Computed values

According to DFT-r2SCAN, Ba2SrPbTe4 (P2/m) has a mean distance d_avg of the 6 nearest atoms from the Pb site of 3.345 Å.

According to rev-vdW-DF2, ZrPd6Bi (P4/mmm) has a formation energy per atom of -0.47 eV atom⁻¹.

At the GW (G0W0 from r2SCAN) level, Sr3MoO6 (C2/m) (at 5 GPa) shows a calculated minimum direct band gap of 4.223 eV and a median optical transition energy E_med of 9.536 eV.

At the DFT-PBEsol level, TaWIr3Co3 (Amm2) shows a formation energy per atom of -0.34 eV atom⁻¹.